With RPBE, we obtain for an interstitial H solute at the (131) twin grain boundary in C54-type TiSi2 (1.37 at./nm² of solute, a < b < c) (remark: not checked against measurements) a most-stable-site segregation energy, bulk TiSi2 same-site reference, negative when bound of -0.27 eV.